DFT results

We ran DFT-PBEsol on the (11-20) face of Sc$_{4}$Pt$_{3}$Ga (R-3m) (slab thickness = 11.6 Å) and found that its work function φ is 3.76 eV.
When the (111) surface of Ti2Co6B (Fm-3m) (16.7 Å film) is calculated with DFT-PBEsol, the work function φ is 5.25 eV.
When the (100) face of VPd$_{2}$NiGe$_{2}$ (P2$_{1}$/m) (slab thickness = 18.6 Å) is calculated with r2SCAN+rVV10, the work function φ is 4.68 eV.
We ran optPBE-vdW on the (101) surface of GdPdSb2 (P4/nmm) (8.0 Å film) and found that its work function φ is 4.57 eV.
When the (010) face of Ba$_{4}$Ag$_{2}$N (P2$_{1}$/m) (slab thickness = 11.5 Å) is calculated with optB88-vdW (remark: doubtful: the cells may differ in a second way, such as a distortion that only some of them made, so their differences needn't come from the stated change), the work function φ is 2.25 eV.
We ran DFT (LDA) on the (110) face of Cr$_{3}$Pd$_{2}$ (I4/mmm) (slab thickness = 5.9 Å) (remark: doubtful: the cells may be in different spin or electronic states, so their differences needn't come from the stated change) and found that its work function φ is 5.00 eV.
When the (100) face of BaAuSn (Imm2) (slab thickness = 9.9 Å) is calculated with DFT-PBEsol, the work function φ is 3.12 eV.
When the (11-20) face of TiNiAl$_{2}$ (P3m1) (slab thickness = 8.4 Å) is calculated with DFT-r2SCAN, the work function φ is 3.54 eV.
We ran r2SCAN+rVV10 on the (11-20) surface of Ta2MoCrN4 (P-6m2) (5.7 Å film) and found that its work function φ is 3.98 eV.
We ran DFT-HSE06 on the (101) surface of Y4ScAg5 (P4/mmm) (10.3 Å film) and found that its work function φ is 3.46 eV.
When the (100) face of Cu$_{5}$Ge (C2/m) (slab thickness = 7.6 Å) is calculated with HSE12s, the work function φ is 3.99 eV.
When the (10-11) surface of Y4Pd2Ag (R-3m) (12.6 Å film) is calculated with DFT-HSE06, the work function φ is 2.91 eV.
When the (0001) face of MgFe$_{6}$Ge$_{4}$ (R-3m) (slab thickness = 19.5 Å) is calculated with DFT-r2SCAN, the work function φ is 4.87 eV.
When the (10-10) face of LaRh$_{2}$NiGa$_{4}$ (R-3m) (slab thickness = 3.6 Å) is calculated with DFT-HSE06, the work function φ is 3.81 eV.
When the (010) face of Ti$_{6}$MoCo$_{5}$ (Cmmm) (slab thickness = 12.5 Å) is calculated with SG4, the work function φ is 4.20 eV.
We ran DFT-PBEsol on the (010) surface of Fe2HfSi2 (Pbcm) (3.5 Å film) and found that its work function φ is 4.39 eV.